HSE06 predicts that orthorhombic Co1 Ir1 La1 (Imma, no. 74) (remark: without LO-TO splitting) has a highest-frequency Γ mode without LO–TO splitting of 217 cm-1.
HSE06 predicts that cubic Cu4 Zn1 Zr1 (F-43m, no. 216) (remark: without LO-TO splitting) has a highest-frequency Γ mode without LO–TO splitting of 328 cm-1.
PET-OMat-S (machine-learned potential) gives orthorhombic Au1 S3 Sc1 Sn1 (Cmcm, no. 63) (remark: without LO-TO splitting) a highest-frequency Γ mode without LO–TO splitting of 339 cm-1.
PET-OMat-S (machine-learned potential) predicts that orthorhombic Ag2 Ba1 Pd1 (Cmcm, no. 63) (remark: without LO-TO splitting) has a highest-frequency Γ mode without LO–TO splitting of 148 cm-1.
PET-OMat-S (machine-learned potential) predicts that monoclinic Ni3 Pt5 Si4 (C2, no. 5) (remark: without LO-TO splitting) has a highest-frequency Γ mode without LO–TO splitting of 423 cm-1.
PET-OMat-S (machine-learned potential) gives orthorhombic Mn1 S1 Sc2 (Cmcm, no. 63) (remark: doubtful: it relaxed to a cell whose proportions differ from the given one's by over 8%; without LO-TO splitting) a highest-frequency Γ mode without LO–TO splitting of 308 cm-1.
HSE06 predicts that orthorhombic Al4 Cu2 Ir1 (Cmmm, no. 65) (remark: without LO-TO splitting) has a highest-frequency Γ mode without LO–TO splitting of 386 cm-1.
N12 predicts that SrRuTeO6 (P312) (remark: without LO-TO splitting) has a highest-frequency Γ mode without LO–TO splitting of 661 cm-1.